- β-Al1.25Ga0.75O3/β-AlIn0.25Ga0.75O3 on β-AlIn0.25Ga0.75O3(−201): a dielectric-dependent hybrid + spin-orbit coupling (remark: this method failed a lab check: barrier for holes) valence-band offset (β-Al₁.₂₅Ga₀.₇₅O₃ minus β-AlIn₀.₂₅Ga₀.₇₅O₃) -0.259 eV
- β-Al₁.₂₅In₀.₅Ga₀.₂₅O₃/β-Ga₁.₇₅Al₀.₂₅O₃, coherently strained to (010)-oriented β-Al₁.₂₅In₀.₅Ga₀.₂₅O₃: a dielectric-dependent hybrid + spin-orbit coupling (remark: this method failed a lab check: barrier for holes) valence-band offset (β-Al1.25In0.5Ga0.25O3 minus β-Ga1.75Al0.25O3) -0.188 eV
- KTaO₃/AgSb₀.₇₅Ta₀.₂₅O₃, coherently strained to (001)-oriented SrTiO₃: a dielectric-dependent hybrid + spin-orbit coupling valence-band offset (KTaO3 minus AgSb0.75Ta0.25O3) -0.681 eV, calculated Eg(KTaO₃) 3.854 eV, calculated Eg(AgTa₀.₂₅Sb₀.₇₅O₃) 2.277 eV
- Pb₀.₅Ca₀.₅HfO₃/LaInO₃, coherently strained to (001)-oriented LaInO₃: a dielectric-dependent hybrid + spin-orbit coupling valence-band offset (Pb0.5Ca0.5HfO3 minus LaInO3) 0.766 eV, calculated Eg(Ca₀.₅Pb₀.₅HfO₃) 4.430 eV, calculated Eg(LaInO₃) 4.780 eV
- In₀.₁₂₅Al₀.₆₂₅Ga₀.₂₅N/Ga₀.₇₅In₀.₂₅N, coherently strained to (0001)-oriented GaN: HSE06 + spin-orbit coupling (remark: this method failed a lab check: barrier for holes) valence-band offset (In0.125Al0.625Ga0.25N minus Ga0.75In0.25N) -0.517 eV
- SrSnO3/Ba0.5Sr0.5HfO3 on SrSnO3(001): a dielectric-dependent hybrid + spin-orbit coupling valence-band offset (SrSnO₃ minus Ba₀.₅Sr₀.₅HfO₃) -0.241 eV, calculated Eg(SrSnO₃) 4.281 eV, calculated Eg(Ba₀.₅Sr₀.₅HfO₃) 5.987 eV
- GaN/AlN, coherently strained to (101̄0)-oriented Al₀.₄₃₇₅Ga₀.₅₆₂₅N: HSE06 + spin-orbit coupling (remark: this method failed a lab check: barrier for holes) valence-band offset (GaN minus AlN) 0.885 eV [measured: the interface of GaN with AlN: valence band offset = 0.57 eV (in size, XPS)]
- LaLuO₃/LaScO₃, coherently strained to (001)-oriented Sr₀.₅Pb₀.₅ZrO₃: a dielectric-dependent hybrid + spin-orbit coupling valence-band offset (LaLuO₃ minus LaScO₃) 0.291 eV, calculated Eg(LaLuO₃) 6.608 eV, calculated Eg(LaScO₃) 6.066 eV
- BiSc0.75Y0.25O3/KTaO3 on NdScO3(001): a dielectric-dependent hybrid + spin-orbit coupling valence-band offset (BiSc₀.₇₅Y₀.₂₅O₃ minus KTaO₃) 0.693 eV, calculated Eg(BiSc₀.₇₅Y₀.₂₅O₃) 3.585 eV, calculated Eg(KTaO₃) 3.717 eV
- La₀.₅Bi₀.₅Sc₀.₇₅Y₀.₂₅O₃/PbSn₀.₇₅Hf₀.₂₅O₃, coherently strained to (001)-oriented La₀.₅Bi₀.₅Sc₀.₇₅Y₀.₂₅O₃: a dielectric-dependent hybrid + spin-orbit coupling valence-band offset (La0.5Bi0.5Sc0.75Y0.25O3 minus PbSn0.75Hf0.25O3) 0.145 eV, calculated Eg(La₀.₅Bi₀.₅Sc₀.₇₅Y₀.₂₅O₃) 3.888 eV, calculated Eg(PbHf₀.₂₅Sn₀.₇₅O₃) 3.729 eV
- BaTi0.5Hf0.5O3/PbHf0.75Zr0.25O3, coherently strained to (001)-oriented BaTi0.5Hf0.5O3: a dielectric-dependent hybrid + spin-orbit coupling valence-band offset (BaTi0.5Hf0.5O3 minus PbHf0.75Zr0.25O3) -0.820 eV, calculated Eg(BaHf₀.₅Ti₀.₅O₃) 4.217 eV, calculated Eg(PbZr₀.₂₅Hf₀.₇₅O₃) 3.567 eV
- β-Ga2O3/β-Ga1.75Al0.25O3, coherently strained to (001)-oriented β-Ga1.75Al0.25O3: a dielectric-dependent hybrid + spin-orbit coupling (remark: this method failed a lab check: barrier for holes) valence-band offset (β-Ga2O3 minus β-Ga1.75Al0.25O3) 0.013 eV
- BaSnO₃/LaY₀.₅Sc₀.₅O₃, coherently strained to (001)-oriented BaSnO₃: a dielectric-dependent hybrid + spin-orbit coupling valence-band offset (BaSnO3 minus LaY0.5Sc0.5O3) -0.476 eV, calculated Eg(BaSnO₃) 3.031 eV, calculated Eg(LaSc₀.₅Y₀.₅O₃) 6.567 eV
- In0.625Al0.375P/Ge0.9375Sn0.0625 on Ge(110): HSE06 + spin-orbit coupling valence-band offset (In₀.₆₂₅Al₀.₃₇₅P minus Ge₀.₉₃₇₅Sn₀.₀₆₂₅) -1.299 eV, calculated Eg(In₀.₆₂₅Al₀.₃₇₅P) 2.075 eV, calculated Eg(Ge₀.₉₃₇₅Sn₀.₀₆₂₅) 0.482 eV
- Hg₀.₁₂₅Mg₀.₈₇₅S₀.₇₅Te₀.₂₅/InP, coherently strained to (110)-oriented InP: HSE06 + spin-orbit coupling valence-band offset (Hg₀.₁₂₅Mg₀.₈₇₅S₀.₇₅Te₀.₂₅ minus InP) -0.659 eV, calculated Eg(Hg₀.₁₂₅Mg₀.₈₇₅S₀.₇₅Te₀.₂₅) 2.327 eV, calculated Eg(InP) 1.384 eV
- Pb₀.₅Sr₀.₅ZrO₃/Sr₀.₅Ca₀.₅Zr₀.₇₅Sn₀.₂₅O₃, coherently strained to (001)-oriented Sr₀.₅Ca₀.₅Zr₀.₇₅Sn₀.₂₅O₃: a dielectric-dependent hybrid + spin-orbit coupling valence-band offset (Pb0.5Sr0.5ZrO3 minus Sr0.5Ca0.5Zr0.75Sn0.25O3) 1.464 eV, calculated Eg(Sr₀.₅Pb₀.₅ZrO₃) 4.151 eV, calculated Eg(Sr₀.₅Ca₀.₅Zr₀.₇₅Sn₀.₂₅O₃) 6.423 eV
- Ge/GaP₀.₃₇₅As₀.₆₂₅, coherently strained to (110)-oriented Ge: HSE06 + spin-orbit coupling valence-band offset (Ge minus GaP0.375As0.625) 0.702 eV, calculated Eg(Ge) 0.716 eV, calculated Eg(GaAs₀.₆₂₅P₀.₃₇₅) 1.552 eV
- SrSnO₃/BaGe₀.₂₅Zr₀.₇₅O₃, coherently strained to (001)-oriented La₀.₅Bi₀.₅Ga₀.₅Lu₀.₅O₃: a dielectric-dependent hybrid + spin-orbit coupling valence-band offset (SrSnO3 minus BaGe0.25Zr0.75O3) -0.279 eV, calculated Eg(SrSnO₃) 4.358 eV, calculated Eg(BaZr₀.₇₅Ge₀.₂₅O₃) 5.535 eV
- SrHfO₃/Pb₀.₅Ba₀.₅SnO₃, coherently strained to (001)-oriented La₀.₅Bi₀.₅Al₀.₂₅In₀.₇₅O₃: a dielectric-dependent hybrid + spin-orbit coupling valence-band offset (SrHfO3 minus Pb0.5Ba0.5SnO3) -0.495 eV, calculated Eg(SrHfO₃) 6.360 eV, calculated Eg(Ba₀.₅Pb₀.₅SnO₃) 3.129 eV
- La₀.₅Bi₀.₅Al₀.₅Lu₀.₅O₃/BaTiO₃, coherently strained to (001)-oriented BaTiO₃: a dielectric-dependent hybrid + spin-orbit coupling valence-band offset (La₀.₅Bi₀.₅Al₀.₅Lu₀.₅O₃ minus BaTiO₃) 0.681 eV, calculated Eg(La₀.₅Bi₀.₅Al₀.₅Lu₀.₅O₃) 3.693 eV, calculated Eg(BaTiO₃) 3.187 eV
- YScO3/AgTaO3 on LaAl0.25Ga0.75O3(001): a dielectric-dependent hybrid + spin-orbit coupling valence-band offset (YScO₃ minus AgTaO₃) -0.749 eV, calculated Eg(YScO₃) 6.892 eV, calculated Eg(AgTaO₃) 3.232 eV
- PbTiO3/LaScO3 on PrScO3(001): a dielectric-dependent hybrid + spin-orbit coupling valence-band offset (PbTiO₃ minus LaScO₃) 1.178 eV, calculated Eg(PbTiO₃) 2.304 eV, calculated Eg(LaScO₃) 6.182 eV
- Ba₀.₅Ca₀.₅Zr₀.₇₅Sn₀.₂₅O₃/LaScO₃, coherently strained to (001)-oriented LaInO₃: a dielectric-dependent hybrid + spin-orbit coupling valence-band offset (Ba₀.₅Ca₀.₅Zr₀.₇₅Sn₀.₂₅O₃ minus LaScO₃) -0.603 eV, calculated Eg(Ba₀.₅Ca₀.₅Zr₀.₇₅Sn₀.₂₅O₃) 6.037 eV, calculated Eg(LaScO₃) 6.049 eV
- KNbO₃/Y₀.₅La₀.₅ScO₃, coherently strained to (001)-oriented SrTiO₃: a dielectric-dependent hybrid + spin-orbit coupling valence-band offset (KNbO3 minus Y0.5La0.5ScO3) -0.073 eV, calculated Eg(KNbO₃) 2.983 eV, calculated Eg(La₀.₅Y₀.₅ScO₃) 6.366 eV